DFT results

With rev-vdW-DF2, we obtain for the reaction Ni(iPr-amd)2* → Ni(CH3CH(CH3)NC(CH3)NC(CH3)CH3)(iPr-amd)* + H* on Al/Ni-terminated NiAl(110) precovered with 21.9 Ni per nm² (1.64 nm² cell, iPr-amd: N,N'-diisopropylacetamidinate) (remark: this method missed its lab check on clean surfaces' barriers; the barrier may be far too high, as the path may not begin at the reactant's lowest pose; the surface itself rearranges) an activation barrier from the adsorbed reactant of 0.95 eV and an energy of the transition state relative to the gas-phase reactant of -2.72 eV.
With RPBE//rev-vdW-DF2, we obtain for the reaction Ta((CH3)3CN)(N(CH3)2)2* → Ta(N(CH3)2)2* + (CH3)3CN* on Si-terminated TaSi2(10-12) an activation barrier from the adsorbed reactant of 1.23 eV.
With RPBE//rev-vdW-DF2, we obtain for the surface reaction SiCl₄* → SiCl₃* + Cl* on the Si-terminated PtSi(011) surface (axes b < a < c) (remark: the reactant is unbound in this method, so this means little) an activation barrier from the adsorbed reactant of 0.79 eV.
Calculations on cyclopentadienyl formation on Ir(111) via cyclo[CH(O)CHCHCHCH]* → C5H5* + O* with r2SCAN+rVV10//rev-vdW-DF2 (remark: the same calculation in rev-vdW-DF2 missed its lab check) yield an activation barrier from the adsorbed reactant of 1.07 eV.
With rev-vdW-DF2, we obtain for the reaction Ni(CH2CHCH2)* → Ni* + CH2CHCH2* on Ni-terminated δ-Ni2Si(100) (axes b < a < c) (remark: this method missed its lab check; the saddle has no imaginary mode on a rigid slab) an activation barrier from the adsorbed reactant of 0.28 eV.
With RPBE//rev-vdW-DF2, we obtain for the elementary step CH₂N* → HCN* + H* at the Ni/Si-terminated (111) surface of NiSi an activation barrier from the adsorbed reactant of 1.39 eV.
With RPBE//rev-vdW-DF2, we obtain for BH₃(a) → BH₂(a) + H(a) on the Ni(111) facet an activation barrier from the adsorbed reactant of 0.20 eV and an energy of the transition state relative to the gas-phase reactant of -1.45 eV.
With optB88-vdW//rev-vdW-DF2, we obtain for the surface reaction AlF₂I* → AlFI* + F* on the Al-terminated γ-TiAl(110) surface (remark: the same calculation in rev-vdW-DF2 missed its lab check) an activation barrier from the adsorbed reactant of 0.66 eV and an energy of the transition state relative to the gas-phase reactant of -1.65 eV.
Calculations on the reaction HCOOH* → CHOH* + O* on Mo(111) with RPBE//rev-vdW-DF2 yield an activation barrier from the adsorbed reactant of 0.68 eV and an energy of the transition state relative to the gas-phase reactant of -0.22 eV.
With rev-vdW-DF2, we obtain for RhH(CO)* → RhH* + CO* on Rh(111) (remark: this method missed its lab check) an activation barrier from the adsorbed reactant of 0.27 eV.
With RPBE//rev-vdW-DF2, we obtain for Si(CH₃)(OH)* → CH₃* + SiOH* on Ru(0001) an activation barrier from the adsorbed reactant of 0.49 eV.
Calculations on the elementary step CH₃NC(CH₃)NCH₂* → CH₃CNCH₃* + CH₂N* on Al₃Sc(111) with mixed Al/Sc termination with rev-vdW-DF2 (remark: this method missed its lab check) yield an activation barrier from the adsorbed reactant of 0.81 eV and an energy of the transition state relative to the gas-phase reactant of -2.28 eV.